La2Hf2O5S2 (space group I4/mmm) / r2SCAN / elastic stiffness C11 240 GPa / elastic stiffness C12 74.8 GPa / elastic stiffness C13 92.5 GPa / elastic stiffness C33 182 GPa / elastic stiffness C44 39.4 GPa / elastic stiffness C66 91.0 GPa
ScAu2Zn2 (space group I4/mmm, no. 139) / r2SCAN / E_form -0.49 eV per atom